α-cristobalite SiO2(101) slab with single (Q3) silanols at a coverage of 4.9 nm⁻², O atom (in C6H20HfN3O3Zr; bonded to H, Hf and Zr) of the adsorbed product of the step Hf-O-H* + Zr(NMe2)4 → Hf-O-Zr(NMe2)3* + HNMe2 (earlier: HfCl4 binds at O-H and loses Cl as HCl, then H2O replaces the grafted group's Cl with OH, releasing HCl (three times)), coverage 0.61 × 10¹⁴ cm⁻²
functional: HSE06 ΔSCF on r2SCAN+rVV10 geometries
remark: its lab check passed, but had no case like this; the product may have lower forms
oxygen 1s ionisation energy referred to the adsorbate-free surface's vacuum level after calibration against a single measured line: 537.74 eV
O 1s relative binding energy (substrate line set to zero): -0.21 eV

amorphous HfO2 surface at a coverage of 6.7 OH per nm², O atom (in CH2O; bonded to C, and to 2 Hf of the surface) of reacted HCHO (turned into CH3O2 (with OH from the slab, on Hf)), coverage 0.84 × 10¹⁴ cm⁻²
functional: r2SCAN ΔSCF on r2SCAN+rVV10 geometries
remark: its lab check passed, but had no case like this; one small patch, and a learned potential made the glass; other products may be lower
oxygen 1s ionisation energy referred to the adsorbate-free surface's vacuum level after calibration against a single measured line: 535.73 eV
O 1s relative binding energy (substrate line set to zero): 1.38 eV
initial-state term of ΔEB(O 1s) relative to the substrate line: 0.73 eV
final-state (screening) contribution to the O 1s binding energy shift from the substrate line: 0.65 eV

amorphous Al2O3 surface at a coverage of 7.2 F atoms per nm², surface O atom (bonded to Mo of the adsorbate; 1.6 Å above the adsorbate-free surface's top heavy atom) beside reacted MoF6 (turned into F6MoO (with O from the slab, on Al)), coverage 0.90 × 10¹⁴ cm⁻²
functional: r2SCAN ΔSCF on r2SCAN+rVV10 geometries
remark: its lab check passed, but had no case like this; one small patch, and a learned potential made the glass; the surface is metastable, as it has a lower form; other products may be lower; less sure, as electrons probably drifted into a level that the hole pulls down
oxygen 1s ionisation energy referred to the adsorbate-free surface's vacuum level after calibration against a single measured line: 539.56 eV
O 1s relative binding energy (substrate line set to zero): 1.84 eV
final-state (screening) contribution to the O 1s binding energy shift from the substrate line: -0.73 eV

clean β-Si3N4(0001) surface, O atom (in O2; bonded to O, and to N of the surface) of reacted O3 (split into O (on Si) and O2 (on N and Si)), coverage 0.67 × 10¹⁴ cm⁻²
functional: HSE06 ΔSCF on r2SCAN+rVV10 geometries
remark: its lab check passed, but had no case like this; the surface is metastable, as it has a lower form; other products may be lower; less sure, as electrons probably drifted into a level that the hole pulls down
oxygen 1s ionisation energy referred to the adsorbate-free surface's vacuum level after calibration against a single measured line: 539.15 eV